Relaxed structures from a DFT study of B on Al's site next to Hf on Al's site in AlN (P63mc)

They can include metastable forms and reference structures, such as a clean host or a free molecule. Learned potentials proposed many of the starting structures, and made any amorphous part.

A periodic cell (Al148BHfN150, charge +1), relaxed in DD-r2SCAN (23.6% exact exchange):
300
Lattice="15.468 0 0 -7.734 13.3956 0 0 0 14.8518" pbc="T T T"
Al 12.369 1.733 0.003
Al -0.001 1.791 0.001
Al 3.083 1.791 0
Al 6.151 1.843 0.007
Al 9.336 1.79 0.008
Al 1.542 4.468 -0.001
Al 4.633 4.48 0.001
Al 10.837 4.465 0.004
Al -3.101 7.129 0.002
Al 3.102 7.133 0.003
Al 9.279 7.144 0
Al -4.656 9.817 0
Al -1.578 9.773 0.006
Al 1.625 9.804 0.007
Al 7.723 9.829 0.002
Al 4.614 9.861 0.005
Al -6.222 12.505 0
Al -3.158 12.504 0.004
B 3.17 12.485 0.03
Al 6.149 12.524 0.01
N 3.102 12.495 1.682
N 0.002 1.789 1.89
N 3.095 1.786 1.89
N 6.186 1.788 1.891
N 9.28 1.78 1.885
N 12.377 1.78 1.886
N -1.548 4.464 1.887
N 1.546 4.467 1.889
N 4.64 4.467 1.892
N 7.737 4.461 1.888
N 10.829 4.464 1.891
N -3.094 7.143 1.892
N 3.094 7.142 1.891
N 6.187 7.147 1.888
N 9.282 7.144 1.89
N 0 7.151 1.887
N -4.641 9.824 1.891
N -1.549 9.824 1.89
N 1.554 9.823 1.886
N 4.637 9.824 1.887
N 7.733 9.825 1.891
N -6.192 12.504 1.89
N -3.095 12.502 1.89
N 0.004 12.505 1.938
N 6.189 12.509 1.891
Al 10.835 0.869 2.42
Al 4.635 11.617 2.423
Al 1.545 0.894 2.477
Al 4.635 0.895 2.484
Al 7.732 0.927 2.507
Al 13.927 0.897 2.476
Al 0 3.574 2.476
Al 3.092 3.575 2.477
Al 6.186 3.582 2.482
Al 9.285 3.575 2.477
Al 12.375 3.568 2.472
Al -1.546 6.249 2.474
Al 10.826 6.25 2.478
Al 1.546 6.251 2.476
Al 4.643 6.252 2.478
Al 7.734 6.252 2.473
Al -3.101 8.924 2.482
Al 0.003 8.93 2.478
Al 3.102 8.921 2.481
Al 6.187 8.932 2.472
Al 9.278 8.929 2.476
Al -4.651 11.608 2.481
Al -1.573 11.595 2.506
Al 1.601 11.602 2.455
Al 7.73 11.61 2.476
N 10.826 0.873 4.326
N 1.565 11.616 4.34
N 4.626 11.618 4.327
N 1.547 0.893 4.367
N 4.643 0.892 4.373
N 7.733 0.896 4.377
N 13.923 0.895 4.361
N 0 3.573 4.366
N 3.094 3.572 4.367
N 6.188 3.57 4.37
N 9.283 3.567 4.365
N 12.373 3.569 4.361
N 7.734 6.25 4.364
N -1.546 6.252 4.364
N 1.547 6.253 4.366
N 4.641 6.252 4.367
N 10.827 6.25 4.368
N -3.092 8.931 4.37
N 0.002 8.936 4.367
N 3.093 8.929 4.365
N 6.186 8.932 4.362
N 9.28 8.93 4.366
N -4.64 11.611 4.37
N -1.547 11.608 4.379
N 7.732 11.609 4.364
Al 9.29 1.782 4.947
Al 12.372 1.78 4.934
Al -1.548 4.464 4.95
Al 1.552 9.826 4.948
Al 4.64 9.83 4.936
Al 0.008 12.501 4.948
Al 6.182 12.503 4.934
Al -0.001 1.787 4.952
Al 3.091 1.788 4.953
Al 6.185 1.789 4.966
Al 1.546 4.466 4.951
Al 4.639 4.467 4.953
Al 7.736 4.465 4.953
Al 10.83 4.464 4.95
Al -3.093 7.142 4.952
Al 0 7.144 4.951
Al 3.094 7.143 4.953
Al 6.188 7.146 4.951
Al 9.28 7.144 4.951
Al -4.643 9.823 4.954
Al -1.547 9.82 4.964
Al 7.733 9.824 4.95
Al -6.191 12.503 4.952
Al -3.097 12.503 4.965
Al 3.1 12.503 4.958
N -0.002 1.786 6.843
N 3.093 1.786 6.843
N 9.283 1.781 6.84
N 12.372 1.783 6.827
N -1.548 4.464 6.841
N 1.546 4.466 6.842
N 4.641 4.465 6.843
N 7.736 4.465 6.843
N 10.828 4.463 6.841
N -3.093 7.144 6.842
N 0 7.146 6.842
N 3.094 7.147 6.843
N 6.188 7.146 6.842
N 9.28 7.144 6.842
N -4.641 9.823 6.843
N 1.548 9.829 6.841
N 4.641 9.827 6.828
N 7.733 9.824 6.841
N -6.189 12.503 6.843
N 0.004 12.501 6.843
N 3.093 12.501 6.844
N 6.184 12.502 6.828
N 6.192 1.783 6.856
N -1.545 9.826 6.854
N -3.091 12.501 6.855
Al 1.545 0.893 7.426
Al 4.637 0.895 7.429
Al 7.74 0.889 7.438
Al 10.832 0.896 7.422
Al 13.918 0.891 7.421
Al -0.001 3.572 7.426
Al 3.092 3.573 7.426
Al 6.188 3.576 7.427
Al 9.282 3.571 7.425
Al 12.375 3.568 7.423
Al -1.547 6.25 7.426
Al 10.827 6.25 7.424
Al 1.547 6.251 7.426
Al 4.642 6.253 7.425
Al 7.734 6.252 7.427
Al -3.097 8.928 7.426
Al 0.004 8.929 7.427
Al 3.099 8.933 7.423
Al 6.185 8.933 7.424
Al 9.278 8.93 7.425
Al -4.645 11.608 7.427
Al -1.542 11.612 7.439
Al 1.546 11.609 7.434
Al 4.646 11.607 7.42
Al 7.729 11.611 7.423
N 1.545 0.893 9.317
N 4.637 0.895 9.318
N 7.74 0.884 9.349
N 10.832 0.895 9.307
N 13.917 0.89 9.319
N -0.001 3.572 9.317
N 3.093 3.573 9.317
N 6.189 3.575 9.318
N 9.282 3.569 9.319
N 12.375 3.566 9.318
N 10.826 6.25 9.315
N -1.546 6.25 9.319
N 1.547 6.252 9.317
N 4.642 6.253 9.316
N 7.733 6.251 9.319
N -3.096 8.929 9.317
N 0.005 8.929 9.32
N 3.099 8.935 9.319
N 6.183 8.934 9.319
N 9.278 8.93 9.317
N -4.645 11.608 9.318
N -1.538 11.614 9.347
N 1.544 11.61 9.333
N 4.646 11.607 9.305
N 7.728 11.612 9.317
Al -0.003 1.786 9.898
Al 3.088 1.789 9.9
Al 6.18 1.793 9.891
Al 9.3 1.788 9.903
Al 12.373 1.783 9.91
Al -1.548 4.463 9.902
Al 1.545 4.466 9.899
Al 4.638 4.468 9.897
Al 7.736 4.466 9.901
Al 10.831 4.465 9.898
Al -3.095 7.14 9.898
Al 0.001 7.141 9.902
Al 3.096 7.144 9.896
Al 6.187 7.147 9.901
Al 9.281 7.144 9.9
Al -4.644 9.822 9.899
Al -1.548 9.811 9.893
Al 1.552 9.818 9.9
Al 4.643 9.832 9.91
Al 7.732 9.825 9.9
Al -6.195 12.503 9.899
Al -3.105 12.507 9.893
Al 0.01 12.497 9.936
Al 3.108 12.507 9.874
Al 6.182 12.501 9.908
N 3.115 12.508 11.744
N -0.004 1.787 11.79
N 3.089 1.788 11.793
N 6.177 1.795 11.783
N 9.31 1.782 11.803
N 12.364 1.774 11.811
N -1.551 4.461 11.796
N 1.545 4.467 11.792
N 4.637 4.469 11.789
N 7.739 4.462 11.796
N 10.832 4.465 11.789
N -3.095 7.138 11.789
N 0 7.148 11.798
N 3.095 7.143 11.787
N 9.281 7.144 11.792
N 6.186 7.151 11.795
N -4.643 9.823 11.793
N -1.55 9.806 11.783
N 1.557 9.822 11.798
N 4.638 9.846 11.813
N 7.732 9.826 11.792
N -6.2 12.504 11.792
N -3.109 12.507 11.785
N 6.173 12.5 11.807
N 0.021 12.492 11.906
Al 7.736 0.949 12.327
Al -1.593 11.58 12.331
Al 10.839 0.848 12.407
Al 1.541 0.894 12.374
Al 4.632 0.898 12.37
Al 13.924 0.894 12.379
Al -0.001 3.572 12.374
Al 3.091 3.576 12.375
Al 6.182 3.586 12.371
Al 9.293 3.576 12.374
Al 12.371 3.564 12.379
Al -1.548 6.248 12.375
Al 10.826 6.249 12.373
Al 1.549 6.251 12.374
Al 4.641 6.253 12.373
Al 7.734 6.255 12.375
Al -3.104 8.917 12.37
Al 0.005 8.933 12.372
Al 3.107 8.919 12.374
Al 6.185 8.94 12.379
Al 9.275 8.929 12.374
Al -4.66 11.607 12.372
Al 1.645 11.595 12.357
Al 4.618 11.635 12.411
Al 7.721 11.61 12.378
N 7.731 1.033 14.228
N -1.653 11.547 14.229
N 10.828 0.683 14.334
N 1.543 0.893 14.266
N 4.642 0.892 14.268
N 13.927 0.897 14.266
N 12.361 3.535 14.272
N -0.001 3.573 14.265
N 3.093 3.576 14.268
N 6.179 3.599 14.263
N 9.305 3.562 14.267
N 10.824 6.244 14.266
N -1.546 6.252 14.269
N 1.548 6.257 14.266
N 4.643 6.255 14.264
N 7.732 6.255 14.267
N -3.112 8.909 14.264
N 3.118 8.906 14.261
N 9.268 8.931 14.267
N 0.023 8.975 14.272
N 6.166 8.961 14.27
N -4.679 11.606 14.265
N 1.851 11.633 14.287
N 7.69 11.614 14.27
N 4.497 11.719 14.34
Al -1.552 4.453 14.849
Al 7.741 4.467 14.849
Al 0.006 7.151 14.849
Al 6.182 7.159 14.849
Hf 0.06 12.498 14.755

A periodic cell (Al148BHfN150, net moment 1 μB), relaxed in DD-r2SCAN (23.6% exact exchange):
300
Lattice="15.468 0 0 -7.734 13.3956 0 0 0 14.8518" pbc="T T T"
Al 0.008 1.784 0.003
Al 3.08 1.784 0.001
Al -1.543 4.463 0.006
Al 1.542 4.465 0.001
Al 4.628 4.468 0
Al 7.679 4.54 0.018
Al 3.087 7.139 0.004
Al -3.082 7.161 0.004
Al 0.008 7.156 -0.001
Al 6.163 7.178 0.004
Al 9.276 7.16 -0.001
Al -4.64 9.827 0
Al -1.538 9.819 0.004
Al 4.605 9.834 0.016
Al 7.723 9.83 0.003
Al 1.588 9.852 0.004
B 3.165 12.431 0.042
Al 6.136 12.503 0.004
N 3.112 12.475 1.706
N 0.006 1.786 1.893
N 3.095 1.785 1.893
N 6.192 1.788 1.884
N 9.31 1.798 1.92
N 12.386 1.78 1.878
N -1.544 4.467 1.896
N 1.546 4.464 1.892
N 4.638 4.464 1.892
N 7.724 4.478 1.905
N 10.832 4.478 1.889
N 0.002 7.146 1.891
N 3.091 7.138 1.894
N 6.181 7.149 1.896
N 9.28 7.148 1.893
N -3.089 7.151 1.895
N -4.638 9.825 1.891
N -1.541 9.825 1.893
N 1.553 9.817 1.889
N 4.638 9.809 1.899
N 7.733 9.823 1.894
N -6.187 12.501 1.889
N -3.086 12.503 1.886
N 0.012 12.509 1.88
N 6.188 12.502 1.89
Al 10.856 0.854 2.429
Al 1.575 11.613 2.416
Al 4.632 11.604 2.428
Al 1.549 0.891 2.477
Al 4.643 0.892 2.475
Al 7.739 0.897 2.472
Al 13.929 0.891 2.472
Al 0.001 3.571 2.478
Al 3.092 3.572 2.477
Al 6.184 3.574 2.481
Al 9.286 3.595 2.484
Al 12.374 3.568 2.465
Al 1.545 6.249 2.478
Al -1.544 6.253 2.477
Al 4.638 6.251 2.479
Al 7.73 6.264 2.485
Al 10.831 6.261 2.479
Al -3.09 8.936 2.478
Al 0.005 8.932 2.473
Al 3.093 8.921 2.479
Al 6.187 8.932 2.481
Al 9.282 8.935 2.476
Al -4.637 11.611 2.471
Al -1.537 11.612 2.47
Al 7.733 11.609 2.472
N 10.836 0.871 4.331
N 1.563 11.617 4.326
N 4.631 11.612 4.333
N 1.548 0.891 4.368
N 4.644 0.893 4.365
N 7.736 0.895 4.359
N 13.924 0.892 4.361
N 0 3.57 4.369
N 3.093 3.572 4.368
N 6.188 3.571 4.372
N 9.283 3.577 4.37
N 12.372 3.568 4.361
N 1.546 6.25 4.369
N -1.546 6.251 4.368
N 4.64 6.25 4.37
N 7.734 6.255 4.374
N 10.829 6.253 4.37
N -3.091 8.933 4.369
N 0.003 8.931 4.364
N 3.094 8.926 4.366
N 6.188 8.932 4.37
N 9.282 8.932 4.368
N -4.638 11.611 4.364
N -1.54 11.611 4.361
N 7.734 11.609 4.363
Al 3.095 1.785 4.95
Al 9.291 1.781 4.93
Al 12.373 1.779 4.938
Al -1.549 4.463 4.948
Al -1.543 9.825 4.948
Al 1.551 9.829 4.934
Al 4.638 9.827 4.938
Al -6.187 12.501 4.95
Al -3.089 12.502 4.947
Al 0.012 12.502 4.934
Al 3.098 12.498 4.949
Al 6.182 12.5 4.935
Al 0 1.784 4.951
Al 6.191 1.784 4.954
Al 1.545 4.464 4.953
Al 4.639 4.465 4.953
Al 7.735 4.467 4.956
Al 10.83 4.466 4.954
Al -3.091 7.146 4.952
Al 0.001 7.146 4.952
Al 3.092 7.143 4.954
Al 6.185 7.147 4.956
Al 9.282 7.147 4.954
Al -4.639 9.825 4.951
Al 7.734 9.825 4.952
N -0.003 1.784 6.843
N 3.093 1.785 6.84
N 6.191 1.783 6.846
N 9.284 1.783 6.829
N 12.371 1.781 6.833
N -1.549 4.463 6.84
N 1.545 4.464 6.844
N 4.639 4.465 6.842
N 7.737 4.464 6.848
N 10.827 4.463 6.847
N -3.093 7.144 6.843
N -0.001 7.145 6.844
N 3.092 7.145 6.845
N 6.186 7.145 6.846
N 9.281 7.146 6.844
N -4.64 9.824 6.842
N -1.544 9.823 6.84
N 1.548 9.826 6.828
N 4.639 9.826 6.832
N 7.733 9.824 6.844
N -6.188 12.5 6.842
N -3.092 12.5 6.838
N 0.005 12.502 6.83
N 3.095 12.504 6.837
N 6.184 12.5 6.829
Al 1.545 0.891 7.425
Al 4.639 0.89 7.422
Al 7.741 0.89 7.427
Al 10.825 0.894 7.429
Al 13.918 0.887 7.423
Al -0.003 3.571 7.427
Al 3.092 3.571 7.426
Al 6.186 3.573 7.424
Al 9.282 3.564 7.433
Al 12.375 3.567 7.425
Al -1.547 6.249 7.428
Al 1.545 6.251 7.428
Al 4.639 6.252 7.428
Al 7.734 6.253 7.428
Al 10.828 6.252 7.426
Al -3.092 8.931 7.424
Al 0.004 8.932 7.424
Al 3.093 8.934 7.424
Al 6.183 8.934 7.426
Al 9.28 8.932 7.428
Al -4.641 11.609 7.426
Al -1.543 11.61 7.42
Al 1.549 11.607 7.419
Al 4.642 11.608 7.422
Al 7.73 11.611 7.426
N 1.544 0.89 9.315
N 4.634 0.889 9.311
N 7.736 0.888 9.331
N 10.82 0.898 9.323
N 13.917 0.885 9.317
N -0.004 3.571 9.319
N 3.091 3.571 9.317
N 6.183 3.575 9.312
N 9.28 3.559 9.336
N 12.375 3.565 9.316
N -1.547 6.248 9.32
N 1.545 6.251 9.319
N 4.638 6.252 9.318
N 7.732 6.254 9.317
N 10.826 6.252 9.316
N -3.094 8.93 9.315
N 0.005 8.932 9.319
N 3.093 8.935 9.32
N 6.181 8.935 9.319
N 9.279 8.931 9.319
N -4.642 11.609 9.318
N -1.546 11.608 9.312
N 1.55 11.606 9.303
N 4.64 11.609 9.307
N 7.727 11.611 9.321
Al -0.003 1.783 9.898
Al 3.089 1.785 9.897
Al 6.176 1.789 9.885
Al 9.28 1.776 9.94
Al 12.374 1.781 9.908
Al -1.552 4.461 9.911
Al 1.543 4.464 9.902
Al 4.636 4.467 9.901
Al 7.729 4.467 9.9
Al 10.833 4.466 9.898
Al -3.093 7.144 9.9
Al -0.001 7.145 9.904
Al 3.091 7.147 9.901
Al 6.183 7.148 9.902
Al 9.279 7.145 9.902
Al -4.641 9.822 9.901
Al -1.546 9.821 9.899
Al 1.549 9.83 9.912
Al 4.637 9.832 9.911
Al 7.73 9.824 9.903
Al -6.192 12.501 9.903
Al -3.093 12.5 9.899
Al 0.007 12.485 9.898
Al 3.094 12.501 9.89
Al 6.177 12.496 9.914
N 0.001 1.783 11.788
N 3.084 1.786 11.788
N 6.159 1.793 11.77
N 12.389 1.774 11.799
N -1.559 4.458 11.804
N 1.541 4.465 11.793
N 4.635 4.468 11.792
N 7.729 4.472 11.785
N 10.84 4.479 11.783
N -3.09 7.148 11.79
N -0.001 7.148 11.797
N 3.09 7.146 11.791
N 9.278 7.147 11.794
N 6.178 7.154 11.792
N -4.641 9.823 11.793
N -1.546 9.817 11.788
N 1.553 9.839 11.81
N 4.633 9.839 11.808
N 7.73 9.823 11.794
N -6.194 12.499 11.796
N -3.09 12.498 11.794
N 0.013 12.468 11.789
N 3.098 12.506 11.757
N 6.167 12.49 11.814
N 9.258 1.762 11.877
Al 7.671 0.855 12.32
Al 1.543 0.891 12.376
Al 4.625 0.892 12.372
Al 10.877 0.861 12.428
Al 13.933 0.884 12.378
Al -0.007 3.569 12.378
Al 3.088 3.572 12.375
Al 6.185 3.576 12.37
Al 9.301 3.61 12.371
Al 12.353 3.552 12.399
Al -1.549 6.249 12.379
Al 1.544 6.251 12.376
Al 4.636 6.255 12.376
Al 7.726 6.262 12.378
Al 10.831 6.263 12.375
Al -3.092 8.931 12.376
Al 0.007 8.938 12.379
Al 3.093 8.929 12.383
Al 6.178 8.941 12.38
Al 9.277 8.934 12.378
Al -4.643 11.608 12.377
Al -1.542 11.596 12.376
Al 1.594 11.632 12.413
Al 4.598 11.625 12.422
Al 7.722 11.606 12.383
N 7.601 0.818 14.191
N 9.237 3.784 14.249
N 10.988 0.498 14.333
N 1.544 0.89 14.266
N 4.612 0.889 14.262
N 13.953 0.884 14.263
N -0.001 3.569 14.269
N 3.087 3.571 14.267
N 6.177 3.575 14.267
N 12.37 3.554 14.294
N 1.544 6.249 14.267
N -1.542 6.257 14.272
N 4.634 6.254 14.269
N 7.704 6.307 14.269
N 10.842 6.292 14.266
N -3.086 8.941 14.268
N 3.093 8.915 14.269
N 9.275 8.945 14.269
N 0.024 8.956 14.272
N 6.163 8.963 14.271
N -4.643 11.611 14.268
N -1.525 11.592 14.267
N 4.494 11.641 14.348
N 7.7 11.612 14.273
N 1.721 11.687 14.336
Hf 9.366 1.769 14.665
Al 12.395 1.719 14.837
Al 6.142 1.783 14.847
Al 10.844 4.518 14.849
Al -6.201 12.501 14.849
Al -3.085 12.498 14.846
Al 0.035 12.471 14.848

A periodic cell (Al148BHfN150, charge -1), relaxed in DD-r2SCAN (23.6% exact exchange):
300
Lattice="15.468 0 0 -7.734 13.3956 0 0 0 14.8518" pbc="T T T"
Al -0.02 1.758 0.034
Al 3.08 1.775 0.009
Al 6.177 1.778 0.006
Al -1.541 4.477 -0.001
Al 1.538 4.452 0.006
Al 4.634 4.46 0.004
Al 7.729 4.466 0.002
Al -3.093 7.148 0
Al 0.004 7.143 -0.001
Al 3.092 7.138 0.007
Al 6.185 7.142 0.007
Al 9.275 7.145 -0.001
Al -4.646 9.821 0.002
Al -1.543 9.82 0.002
Al 7.723 9.81 0.003
Al 3.146 12.404 0.003
Al -6.207 12.491 0.015
Al -3.097 12.497 0.007
Al 0.016 12.492 0.008
Al 6.146 12.453 0.046
Al 4.646 9.785 0.054
N 12.521 1.97 1.784
N 4.644 9.578 1.835
N -0.035 1.749 1.921
N 3.07 1.768 1.899
N 6.152 1.773 1.896
N 9.154 1.847 1.861
N 1.529 4.437 1.895
N 4.63 4.447 1.892
N -1.522 4.515 1.89
N 7.72 4.471 1.891
N 10.82 4.479 1.894
N -0.001 7.145 1.889
N 3.061 7.082 1.889
N 6.211 7.089 1.889
N 9.284 7.141 1.891
N -3.094 7.152 1.894
N -4.641 9.82 1.892
N -1.545 9.822 1.893
N 1.535 9.779 1.882
N 7.741 9.794 1.887
N 3.242 12.281 1.88
N 6.087 12.427 1.931
N -6.228 12.481 1.905
N -3.095 12.492 1.899
N 0.048 12.49 1.902
Hf 10.975 0.862 2.445
Al 3.117 8.899 2.443
Al 6.168 8.904 2.446
Al 13.822 0.822 2.543
Al 1.512 0.875 2.486
Al 4.616 0.884 2.481
Al 7.699 0.891 2.481
Al -0.017 3.543 2.48
Al 3.082 3.559 2.476
Al 6.178 3.566 2.473
Al 9.253 3.598 2.479
Al 12.407 3.665 2.477
Al 1.532 6.226 2.476
Al 4.637 6.248 2.461
Al 7.737 6.246 2.479
Al -1.538 6.277 2.481
Al 10.825 6.265 2.478
Al -3.095 8.938 2.476
Al 0.002 8.922 2.476
Al 9.276 8.927 2.475
Al 1.618 11.539 2.473
Al -4.661 11.605 2.476
Al -1.529 11.607 2.474
Al 7.658 11.571 2.48
B 4.654 12.413 2.733
N 4.655 11.707 4.227
N 3.084 8.932 4.35
N 1.553 0.893 4.38
N 4.638 0.891 4.373
N 7.728 0.9 4.376
N 13.954 0.935 4.441
N 0.002 3.583 4.377
N 3.092 3.57 4.37
N 6.186 3.571 4.369
N 9.274 3.588 4.375
N 12.378 3.588 4.372
N -1.546 6.263 4.374
N 1.542 6.251 4.37
N 4.64 6.25 4.359
N 7.738 6.254 4.373
N 10.83 6.257 4.371
N -3.091 8.937 4.369
N 0 8.936 4.369
N 6.204 8.928 4.352
N 9.287 8.932 4.368
N -4.64 11.611 4.368
N -1.538 11.614 4.367
N 1.57 11.621 4.366
N 7.728 11.612 4.374
N 10.808 0.95 4.508
Al 4.648 9.88 4.791
Al 4.637 4.469 4.944
Al 3.097 7.155 4.932
Al 6.183 7.155 4.935
Al 1.557 9.827 4.939
Al 7.731 9.824 4.938
Al -6.193 12.501 4.947
Al -3.092 12.501 4.95
Al 0.014 12.505 4.947
Al 6.187 12.527 4.945
Al 0.024 1.803 4.973
Al 3.094 1.785 4.955
Al 6.178 1.787 4.956
Al 9.243 1.82 4.998
Al 12.408 1.81 5.012
Al -1.538 4.477 4.96
Al 1.549 4.471 4.952
Al 7.725 4.477 4.957
Al 10.826 4.473 4.959
Al 9.28 7.15 4.951
Al -3.093 7.152 4.954
Al 0.005 7.152 4.953
Al -4.641 9.826 4.951
Al -1.543 9.828 4.95
Al 3.124 12.512 4.961
N 3.098 1.788 6.848
N 6.184 1.788 6.849
N 1.551 4.471 6.845
N 4.64 4.466 6.839
N 7.73 4.471 6.849
N -3.093 7.15 6.845
N 6.184 7.149 6.83
N 9.281 7.148 6.842
N 0.002 7.15 6.843
N 3.096 7.15 6.828
N -4.638 9.826 6.843
N -1.546 9.828 6.842
N 1.545 9.832 6.832
N 7.74 9.827 6.832
N 4.642 9.857 6.758
N -6.183 12.506 6.842
N -3.091 12.503 6.843
N 0.004 12.509 6.843
N 3.1 12.505 6.849
N 6.188 12.509 6.843
N 0.016 1.798 6.867
N 9.263 1.802 6.879
N 12.383 1.806 6.886
N -1.545 4.473 6.852
N 10.827 4.469 6.853
Al 1.553 0.893 7.434
Al 4.639 0.893 7.43
Al 7.727 0.894 7.443
Al 10.826 0.901 7.425
Al 13.932 0.898 7.433
Al 0.007 3.581 7.435
Al 3.095 3.575 7.427
Al 6.183 3.576 7.428
Al 9.275 3.584 7.446
Al -1.544 6.26 7.428
Al 1.553 6.26 7.419
Al 4.64 6.257 7.412
Al 7.728 6.261 7.42
Al 10.827 6.259 7.427
Al -3.092 8.936 7.427
Al 0.005 8.937 7.421
Al 3.11 8.948 7.379
Al 6.174 8.948 7.379
Al 9.279 8.935 7.421
Al -4.64 11.612 7.426
Al -1.543 11.613 7.425
Al 1.552 11.613 7.423
Al 4.646 11.61 7.418
Al 7.735 11.611 7.415
Al 12.377 3.587 7.45
N 1.55 0.891 9.324
N 4.64 0.892 9.322
N 7.732 0.893 9.334
N 10.827 0.895 9.322
N 13.923 0.895 9.325
N 0.002 3.576 9.323
N 3.094 3.571 9.319
N 6.185 3.572 9.319
N 9.279 3.575 9.334
N 12.375 3.578 9.338
N 4.64 6.249 9.304
N -1.546 6.257 9.317
N 1.548 6.252 9.311
N 7.734 6.253 9.311
N 10.828 6.257 9.317
N -3.093 8.934 9.318
N 0.001 8.934 9.312
N 3.099 8.933 9.282
N 6.184 8.934 9.282
N 9.282 8.932 9.312
N -4.639 11.611 9.319
N -1.546 11.611 9.317
N 1.549 11.613 9.315
N 4.64 11.608 9.309
N 7.737 11.61 9.306
Al 0.003 1.786 9.904
Al 3.093 1.785 9.908
Al 6.184 1.787 9.908
Al 9.285 1.784 9.914
Al 12.374 1.783 9.911
Al -1.54 4.472 9.905
Al 1.549 4.468 9.905
Al 4.639 4.468 9.901
Al 7.729 4.47 9.904
Al 10.825 4.474 9.906
Al -3.093 7.149 9.902
Al 0.004 7.148 9.897
Al 3.096 7.149 9.885
Al 9.278 7.148 9.898
Al 6.184 7.15 9.884
Al -4.642 9.825 9.902
Al -1.544 9.825 9.901
Al 1.555 9.823 9.887
Al 4.641 9.819 9.882
Al 7.728 9.824 9.887
Al -6.19 12.5 9.906
Al -3.094 12.501 9.906
Al 0.002 12.499 9.906
Al 3.097 12.504 9.902
Al 6.19 12.498 9.892
N -0.001 1.781 11.792
N 3.09 1.781 11.798
N 6.184 1.783 11.796
N 9.288 1.778 11.814
N 12.371 1.781 11.814
N -1.539 4.47 11.789
N 1.545 4.459 11.795
N 4.638 4.461 11.792
N 7.73 4.462 11.792
N 10.823 4.472 11.789
N -3.094 7.146 11.791
N 0.002 7.144 11.786
N 3.093 7.137 11.774
N 6.185 7.138 11.772
N 9.279 7.145 11.787
N -4.641 9.823 11.792
N -1.546 9.823 11.791
N 1.549 9.82 11.776
N 4.64 9.807 11.761
N 7.733 9.822 11.777
N -6.192 12.498 11.797
N -3.094 12.499 11.798
N 0.002 12.495 11.795
N 3.098 12.5 11.798
N 6.189 12.491 11.773
Al 1.54 0.887 12.388
Al 4.636 0.889 12.383
Al 7.729 0.885 12.377
Al 10.831 0.877 12.414
Al 13.929 0.87 12.375
Al -0.001 3.563 12.385
Al 3.091 3.568 12.382
Al 6.184 3.57 12.381
Al 9.28 3.576 12.375
Al 12.376 3.586 12.357
Al 1.549 6.248 12.375
Al -1.544 6.255 12.375
Al 4.639 6.251 12.373
Al 7.729 6.252 12.373
Al 10.825 6.257 12.378
Al -3.094 8.932 12.378
Al 0.005 8.93 12.371
Al 3.097 8.923 12.369
Al 6.186 8.924 12.369
Al 9.275 8.931 12.374
Al -4.646 11.608 12.384
Al -1.545 11.607 12.384
Al 1.552 11.599 12.377
Al 4.651 11.584 12.362
Al 7.726 11.602 12.386
N 12.377 3.606 14.233
N 3.08 8.91 14.239
N 6.203 8.91 14.238
N 4.657 11.557 14.223
N 1.536 0.883 14.277
N 4.631 0.886 14.272
N 7.722 0.88 14.262
N 13.925 0.854 14.256
N -0.011 3.552 14.276
N 3.088 3.561 14.271
N 6.185 3.564 14.271
N 9.282 3.576 14.26
N 1.54 6.237 14.263
N 4.639 6.242 14.262
N 7.736 6.245 14.259
N -1.546 6.259 14.262
N 10.827 6.257 14.267
N -3.094 8.933 14.268
N -0.004 8.926 14.259
N 9.282 8.928 14.262
N -4.647 11.608 14.275
N -1.543 11.609 14.276
N 1.554 11.595 14.267
N 7.721 11.601 14.277
N 10.839 0.869 14.351
Al 9.249 1.794 14.843
Al 12.426 1.825 14.785
Al 10.827 4.471 14.847
Al 1.555 9.801 14.85
